First-principles data

| Crystal | Case | Method | Remark | Result |
|---|---|---|---|---|
| complex of fluorine with a Ge dangling bond (back-bonded to 2 Ge + 1 O) in the near-interface region of Al₂O₃ on Ge(001) | 0.2 Å from the bottom Al₂O₃/Ge(001) interface (interface 2), on the Ge side | HISS | one site in one model; the site was built around H, so may be tight; a lower structure may be missing; not checked against measurements | defect passivation energy with chemical potentials set by F₂ molecules (Fermi energy at Ge midgap, negative if exothermic) -3.62 eV; ΔE_pass (from HF, 1/2 H₂ released, E_F at Ge midgap, negative if exothermic) -0.58 eV |
| amorphous phase of In-Ga-Zn-O with 2:1:1 cation stoichiometry | O atom (of those within 4 Å) whose 1s level changes most at interstitial H (charge -1) | r2SCAN ΔSCF | not checked against measurements; a learned potential made the glass; without the cell's charged background, about 0.2 eV higher per unit of positive charge; some sites include a lasting rearrangement of the glass; most sites probably have a lower form | O 1s ⟨ΔE_b⟩ over the 3 sites with bonds to 1 In, 1 Ga and 1 Zn (zero at the mean O binding energy of the film without defects) -0.28 eV |
| B at the Rh(111)/3C-SiC(111) coincidence interface with Si-terminated SiC | A = 0.75 nm² per solute, coincidence lattice of 4:3 surface meshes, azimuthal rotation 30°, SiC strained by 0.7% and 0.7% | RPBE | the same calculation in r2SCAN missed its lab check; an idealized interface, with no sites tried inside the SiC; a lower, rearranged form isn't counted; the conductor would break within itself first | solute-induced change in the work of separation per solute atom in the Rice-Wang model, solute on the Rh side after fracture (negative = embrittling) 0.04 eV |
| amorphous Si₃N₄ with surface densities of 4.3 NH₂ and 4.3 NH per nm² | reaction [C2H3O2]* + Ru(C6H6)(chd) → [C2H3O2]Ru(C6H6)* + chd (Ru(C6H6)(chd) = (benzene)(1,3-cyclohexadiene)ruthenium) at a full inhibitor layer of acetic acid (bound by AcOH + NH2* → C2H3O2* + NH3; 4.3 per nm²), less one molecule per cell,, A = 1.16 nm² per cell | rev-vdW-DF2//r2SCAN+rVV10 | not checked against measurements; its edge-sharing tetrahedra may be unusually reactive; one patch of a glass that a learned potential made; the slab has a lower form | ΔE_rxn (separated reactants → separated products) 2.29 eV |